With PBEsol ΔSCF on r2SCAN+rVV10 geometries, we obtain for a Br atom (bonded to Ti) of intact adsorbed TiBr4 on adsorbate-free Ir(111) (coverage 0.98 per nm²) (remark: its lab check passed, but had no case like this) a Br 3d5/2 core-level binding energy (CLBE, Fermi-level reference, aligned to one measured peak) of 68.16 eV.
With PBEsol ΔSCF on r2SCAN+rVV10 geometries, we obtain for a Br atom (bonded to 3 Co of the surface; one of 3 alike) of reacted SiBr4 (split into BrSi (on Co) and 3 × Br (on Co)) on adsorbate-free Co(0001) (coverage 1.19 per nm²) (remark: its lab check passed, but had no case like this; other products may be lower) a Br 3d5/2 core-level binding energy (CLBE, Fermi-level reference, aligned to one measured peak) of 68.99 eV.